DFT results

formula & case & method & remark & energy of the relaxed post-impact slab and all outgoing species at rest, relative to the initial slab plus the isolated projectile [eV] \\
\hline
bare Si(111), with adatoms and rest atoms (2×2) & one impact of a neutral 25 eV Ar atom, incident along the surface normal, on a trajectory passing 1.28 Å from the Si atom 1.3 Å below the top and 1.35 Å from the Si atom 1.8 Å below the top, substrate at 0 K & r2SCAN+rVV10 on r2SCAN geometries & not checked against measurements; not converged with the k-mesh; one trajectory, not a mean & 4.86 \\